{"compound": "zinc-blende InP", "space_group": "F-43m", "system": "Pt on In's site, net spin 2 μB at charge +1 and 3 μB at charge 0", "method": "HISS", "remark": "the spin is unsure; such values missed their lab check", "FWHM at 0 K of the luminescence from electron capture by a centre of charge +1 [eV]": 0.15}
{"compound": "bixbyite In2O3", "system": "manganese-for-indium substitution (Mn_In), C2-symmetric In site, charge +2, 2 unpaired electrons, no free-carrier scattering, 1e20 defects/cm³, 300 K, relaxation-time approximation", "method": "PBEsol (partly with r2SCAN force constants) + T-matrix and Boltzmann transport", "remark": "the same calculation in r2SCAN missed its lab check on dopants that give free carriers; the defect's scattering is probably a little low; leaves out scattering by the defect's spin or reorientation", "vibrational frequency below which modes carry 50% of the phonon heat flux [THz]": 1.3, "MFP below which phonons contribute 50% of the lattice thermal conductivity [nm]": 130}
{"compound": "amorphous indium zinc oxide with an atomic In:Zn ratio of 1:5", "system": "O atom (bonded to 4 Zn; 2.66 Å from the defect) at interstitial H (charge -1; as a hydroxyl; nearest metals Zn at 2.4 Å, Zn at 2.4 Å, Zn at 2.5 Å, Zn at 2.6 Å and Zn at 2.6 Å)", "method": "LAK on r2SCAN geometries", "remark": "such values missed their lab check; a learned potential made the glass; it may ionize in a larger cell; metals trap two of the electrons, and in HSE06 such forms are almost never as stable as charge +1; includes a lasting rearrangement of the glass", "¹⁷O quadrupolar coupling constant C_Q [MHz]": -1.59}
{"compound": "amorphous indium zinc oxide with an atomic In:Zn ratio of 1:2", "system": "Zn atom (neighbours O at 1.94, 2.02, 2.05 and 2.23 Å; H at 1.66 Å; nearest metal In at 2.90 Å; 1.66 Å from the defect) at an O vacancy holding two H (charge 0; as two H on metals; the missing O was bonded to 2 In and 1 Zn; nearest metals Zn at 1.8 Å, In at 1.9 Å, In at 2.4 Å, In at 3.1 Å and Zn at 3.6 Å)", "method": "HSE06 ΔSCF on r2SCAN geometries", "remark": "not checked against measurements; a learned potential made the glass", "ΔBE(Zn 2p) relative to the Zn mean in the defect-free film [eV]": 0.04}
{"compound": "the reaction CoCl2* + Al* → AlCl* + CoCl* on Al/Co-terminated CoAl(110) precovered with 14.3 Al per nm²", "system": "0.91 nm² cell", "method": "harmonic transition-state theory on r2SCAN+rVV10//rev-vdW-DF2", "remark": "the same calculation in rev-vdW-DF2 missed its lab check on clean surfaces' barriers; an adsorbed state may be short-lived; it may split as it lands; the barrier may be too low, as DFT didn't follow the whole path; DFT didn't follow the whole path; the slab's lower magnetic state isn't used; may be too fast, as any rise to the separated fragments isn't counted", "log₁₀(k_1/s⁻¹), forward step, per site with θ = 1 for each adsorbed reactant, T = 200 °C": 10.4, "log₁₀(k_1/s⁻¹), forward step, per site with θ = 1 for each adsorbed reactant, T = 300 °C": 10.8, "log₁₀(k_1/s⁻¹), forward step, per site with θ = 1 for each adsorbed reactant, T = 400 °C": 11.1}
{"compound": "a free-standing (001) film of 6 cation layers cut from polar orthorhombic (Pca21) Hf0.5Zr0.5O2", "system": "polar axis c, Hf and Zr in alternate planes, 1×2 cell, with 2 × (OH⁻ added on the positive face and H⁺ added on the negative face), doped with 1 Ce for Hf per 53 Å² cell, dopants in the middle layers", "method": "r2SCAN+rVV10", "remark": "not checked against measurements", "solution energy per cerium atom from fluorite CeO2, releasing monoclinic HfO2 [eV per Ce]": 0.518}
{"compound": "α-quartz SiO2", "space_group": "P3221", "system": "iridium-for-silicon substitution (Ir_Si), charge -2, spin 1/2, about C1 symmetry, nucleus: Ir with 4 O at 1.98 to 2.05 Å, part of the defect and with the most spin", "method": "HSE06", "remark": "transition-metal guests' couplings missed their lab check; much of the isotropic part may be the PAW potential's error; the PAW potential made test molecules' isotropic parts too large; the orbital term is left out, and may be large; the isotropic part lacks core polarization; in a test radical the isotropic part was over 25% off the all-electron value", "A_iso(¹⁹³Ir) [MHz]": -59.1}
{"compound": "HfZrO4", "space_group": "Pc", "system": "yttrium–hydrogen defect pair (Y_Zr–H_i), polar orthorhombic phase, Hf and Zr in alternate (001) planes, charge -2, atom: Hf with 1 H at 2.01 Å and 7 O at 2.02 to 2.26 Å, 2.0 Å from the defect", "method": "r2SCAN", "net Bader charge on Hf in the ground state [e]": 2.59, "Hf Bader charge variation ΔQ with respect to the perfect lattice [e]": -0.07}
{"compound": "A-type La2O3", "system": "magnesium-for-lanthanum substitution (Mg_La)", "method": "DD-RSH-CAM", "remark": "r2SCAN misplaces the host's 4f levels; the host's gap may be too wide; this method missed its lab check", "(2+/+) CTL above the VBM [eV]": 1.51, "(2+/+) CTL below the CBM [eV]": 4.72, "(+/-) CTL above the VBM [eV]": 2.09, "(+/-) CTL below the CBM [eV]": 4.14}
{"compound": "gas-phase reaction BBr(OH)2 + H2O → B(OH)3 + HBr", "method": "ωB97M-V//ωB97X-D3(BJ)", "ΔH_rxn at 298 K [kJ mol⁻¹]": -52.6, "reaction free energy ΔG at 100 °C and 1 bar [kJ mol⁻¹]": -47.6, "reaction free energy ΔG at 200 °C and 1 bar [kJ mol⁻¹]": -46.2, "reaction free energy ΔG at 300 °C and 1 bar [kJ mol⁻¹]": -44.8, "reaction free energy ΔG at 400 °C and 1 bar [kJ mol⁻¹]": -43.4}
{"compound": "amorphous InGaZnO4 with 6.9 OH per nm²", "system": "intact adsorbed CoCp(CO)2, coverage 0.86 per nm²", "method": "r2SCAN on r2SCAN+rVV10 geometries", "remark": "one small patch, and a learned potential made the glass; the surface is metastable, as it has a lower form", "adsorbate-induced vacuum level shift relative to the adsorbate-free surface [eV]": -0.59}
{"compound": "the gas-phase protolysis Ga(CH3)3 + PH3 → Ga(CH3)2(PH2) + CH4", "method": "ωB97X-D3(BJ)", "activation entropy at 298 K and 1 bar relative to the separated reactants on the singlet surface [J/(mol K)]": -150.3, "ZPVE term in the enthalpy barrier for the singlet channel with respect to infinitely separated reactants [kJ mol⁻¹]": 2.8}